Simulation summary

4H-SiC, chromium at an interstitial site (Cr$_{i}$), 4H polytype, charge +1, 1 unpaired electron(s)
functional: HSE06 (partly with r2SCAN force constants) + T-matrix
remark: not checked against measurements; the defect's scattering is probably a little low; a charged defect's resonance can depend on the cell's size; leaves out scattering by the defect's spin or reorientation
ν$_{res}$, lowest resonant scattering frequency of phonons, sharp or broad, from phase shifts: 9.8 THz

zinc-blende GeSi in F-43m, interstitial Cu, ordered model, charge +1
functional: r2SCAN + T-matrix
remark: not checked against measurements; the real, disordered material conducts heat much less well; rough, as an atom is too loosely held to be harmonic
ν$_{res}$, lowest resonant scattering frequency of phonons, sharp or broad, from phase shifts: 1.8 THz

cubic C in Fd$\bar{3}$m, chromium substitutional (Cr$_{C}$), -1 charge state with 1 unpaired e⁻
functional: r2SCAN + T-matrix
remark: not checked against measurements; leaves out scattering by the defect's spin or reorientation; rough, as its electronic state depends on the k-points
ν$_{res}$, lowest resonant scattering frequency of phonons, sharp or broad, from phase shifts: 7.6 THz